Simulation summary

When Nb replacing Ti in MoTiN2 [P-6m2] (25% Nb) is calculated with DFT (r2SCAN), the N(E) within ~0.4 eV of EF is 0.232 states/eV per atom.
We ran RPBE on the CoW2B2 (100) surface [Immm] (4.7 Å film) and found that its calculated band-gap energy is 0.0 eV.
We ran LAK on a sheet of SnO2 and found that its E_vac − E_VBM is 8.7 eV.
We ran DFT (PBEsol) on the α-CaF2 (111) surface (12.5 Å film) and found that its mean nearest-neighbor separation is 2.342 Å, its slab thickness d between the centres of the outermost atoms is 11.00 Å and its minimum interatomic distance is 2.335 Å.